{"compound": "CH3CH2CH2C* on Ir(211)", "method": "rev-vdW-DF2", "net Bader charge of the adsorbate [e]": -0.22, "ΔΦ_ads at an area of 1.09 nm² per adsorbate [eV]": -0.70, "highest harmonic vibrational frequency of the adsorbate [1/cm]": 3019}
{"compound": "an isolated pair of neutral Ti and Ta atoms", "system": "lowest electronic state found, classical scattering by the repulsive part of the potential, by centre-of-mass energy", "method": "scalar-relativistic LDA", "remark": "not checked against measurements", "σMT(E = 100 eV) [Å²]": 3.89, "σMT(E = 300 eV) [Å²]": 2.55, "σMT(E = 1000 eV) [Å²]": 1.46, "σMT(E = 3000 eV) [Å²]": 0.784}
{"compound": "Ni_Rh in RhSi(011) (structure type MnP, Si termination, depth 3.3 Å)", "system": "crystal axes b, a, c in order of increasing length", "method": "RPBE on rescaled rev-vdW-DF2 geometries", "remark": "the same calculation in rev-vdW-DF2 missed its lab check on pure metals", "E_sub (Ni replacing Rh, vs. solid Rh and FM solid Ni) [eV]": 0.63}
{"compound": "2H-WSe2", "space_group": "#194", "system": "substitutional Zr impurity at the W site", "method": "HSE06", "remark": "a lower state may be missing", "most positive thermodynamically stable charge state [e]": 0.00}
{"compound": "gaseous BCl2(StBu)", "system": "name: (tert-butanethiolato)dichloroborane", "method": "binary-encounter-Bethe (BEB) theory on Hartree-Fock orbitals with an ωB97M-V threshold", "remark": "not checked against measurements", "electron-impact total ionization cross section (TICS) at 10 eV [Å²]": 0.0735, "electron-impact total ionization cross section (TICS) at 12 eV [Å²]": 0.485, "electron-impact total ionization cross section (TICS) at 15 eV [Å²]": 2.28, "electron-impact total ionization cross section (TICS) at 20 eV [Å²]": 7.08, "electron-impact total ionization cross section (TICS) at 30 eV [Å²]": 14.1, "electron-impact total ionization cross section (TICS) at 50 eV [Å²]": 19.9}
{"compound": "F⁺ fragment ion production via e⁻ + SiHF3 → SiHF2 + F⁺ + 2e⁻ in the gas phase", "method": "ωB97M-V//ωB97X-D3(BJ)", "remark": "not checked against measurements", "0 K thermochemical limit for the reaction [eV]": 24.43}
{"compound": "3C-SiC", "space_group": "F-43m", "system": "interstitial N, neutral, 1 unpaired electron", "method": "HSE06", "remark": "from a small supercell, whose images affect the defect strongly", "minimum nitrogen–carbon separation r_min [Å]": 1.38, "bond-stretching force constant k between N and its nearest C neighbor [eV/Å²]": 37.4, "N-Si bond length (2 nearest Si atoms) [Å]": 1.69, "N–Si stretching force constant for the 2 nearest Si neighbors [eV/Å²]": 21.3}
{"compound": "ZrO2:Ca (Pca2₁, 6.25% cation-site substitution, 3.12% of O sites vacant for charge balance)", "system": "0 GPa, Zr30Ca2O62 quasirandom supercell, single configuration, single domain, 1-axis on the long axis, 3-axis on the polarization vector as defined from cubic fluorite", "method": "r2SCAN", "remark": "not checked against measurements; the polar phase is strongly distorted", "piezoelectric tensor component d33 [pm/V]": 1.0, "piezoelectric tensor component d31 [pm/V]": 5.9, "piezoelectric tensor component d32 [pm/V]": -5.4, "piezoelectric tensor component d15 [pm/V]": 3.2, "piezoelectric tensor component d24 [pm/V]": 13.3, "thin-film piezoelectric coefficient d33,f along c, substrate-clamped [pm/V]": 0.72}
{"compound": "polar orthorhombic HfO2 (space group Pca2_1) with 6.25% of the cations replaced by Ca and 6.25% by Mo", "system": "cell relaxed to zero stress, single Hf28Ca2Mo2O64 SQS, all units switched together via the tetragonal structure", "method": "r2SCAN", "remark": "the same calculation in r2SCAN+rVV10 missed its lab check; real films switch at far lower fields", "intrinsic coercive field from the maximum slope of the switching path, forward [MV/cm]": 7.8, "Ec (intrinsic, max. path slope, backward) [MV/cm]": 9.2}
{"compound": "gas-phase abstraction WH2Cp2 + H → WHCp2 + H2", "method": "transition-state theory with Eckart tunneling on ωB97M-V//ωB97X-D3(BJ)", "remark": "not checked against measurements; in ωB97M-V at 300 °C it's limited by collisions, so only an upper bound; overstated, as the saddle lies below the reactants; strong spin-orbit coupling is left out", "log10 of the fraction of collisions leading to reaction at 100 °C (high-pressure limit)": 0.0, "log10 of the fraction of collisions leading to reaction at 200 °C (high-pressure limit)": 0.0, "log10 of the fraction of collisions leading to reaction at 300 °C (high-pressure limit)": 0.0, "log10 of the fraction of collisions leading to reaction at 400 °C (high-pressure limit)": 0.0}
{"compound": "α-quartz SiO2(0001) surface with 9.7 F atoms/nm²", "system": "etch step (*O)SiF3 + HF(g) + HF(g) → *OH + HF(g) + SiF4(g) (HF breaking the last Si-O back bond, with a second HF as the proton's relay; once the site has reacted with 1 HF), 1.44 nm² surface cell", "method": "HSE06-D3(BJ)//r2SCAN+rVV10 with a CCSD(T) cluster correction", "remark": "r2SCAN+rVV10 missed its lab check on barriers; a higher saddle may lie on the way; the saddle covers only a later part of the step; the saddle covers only part of the step", "reverse barrier from the adsorbed products [eV]": 1.89}
{"compound": "HI adsorbed on Cu(111)", "method": "optB88-vdW//rev-vdW-DF2", "remark": "the same calculation in rev-vdW-DF2 missed its lab check on binding energies", "Gibbs free energy change on adsorption (harmonic) at 200 °C and 10 Pa [eV]": 0.63, "Gibbs free energy change on adsorption (harmonic) at 300 °C and 10 Pa [eV]": 0.83, "Gibbs free energy change on adsorption (harmonic) at 400 °C and 10 Pa [eV]": 1.02}
{"compound": "amorphous In-Ga-Zn oxide (In:Ga:Zn = 1:3:2)", "system": "Ga atom (bonded to 4 O at 1.84 to 1.87 Å), defect-free, quenched sample 1", "method": "r2SCAN", "remark": "such values missed their lab check; a learned potential made the glass; the sign means little, as η is near 1", "gallium-71 quadrupolar coupling C_Q [MHz]": 17.2, "ηQ": 0.98}
{"compound": "cyclo[CCHCHCHCHCH](ads) → cyclo[CCCHCHCHCH](ads) + H(ads) on the Si-terminated (111) surface of C54-TiSi2", "method": "harmonic transition-state theory on optB88-vdW//rev-vdW-DF2", "remark": "the same calculation in rev-vdW-DF2 missed its lab check on barriers", "log10(kf/s⁻¹) at 200 °C": 0.7, "log10(kf/s⁻¹) at 300 °C": 2.8, "log10(kf/s⁻¹) at 400 °C": 4.3, "log₁₀(k_−1/s⁻¹), reverse step, per site with θ = 1 for each reacting adsorbate, T = 300 °C": 1.3}
{"compound": "monoclinic As2Se3", "space_group": "#14", "system": "H at an interstitial site", "method": "HSE06", "distance between H and its nearest neighbor Se in the +1 charge state [Å]": 1.50, "distance between H and its nearest neighbor As in the -1 charge state [Å]": 1.55}
{"compound": "TaP", "space_group": "#109", "system": "substrate-free layer, 1.74 nm thick, parallel to the (112) plane, Ta-terminated upper face, dissimilar lower face, 16 atomic layers, I ∥ [11-1] at 300 K", "method": "r2SCAN", "remark": "not checked against measurements; magnetic here, unlike the bulk, perhaps spuriously; functionals differ widely on its moments", "ballistic conductance divided by width (Gb/W) [G₀/nm]": 3.63, "specific ballistic conductance Gb/A [×10¹⁵ S/m²]": 0.162, "ballistic conductance per area normalized to the bulk value": 5.26, "ratio of electrical conductivity to that of the bulk for a common constant relaxation time": 2.60, "ratio of majority-spin to total ballistic conductance [%]": 49}